Calculated properties

crystal & space group & system & theory & mean nearest-neighbour distance [Å] & average nearest-neighbor distance at the 6-coordinate Ag site [Å] \\
\hline
AgLiMn2O4 & Pmm2 & on the lattice of NaLiMn2O4 & DFT (PBEsol) & 1.982 & 2.314 \\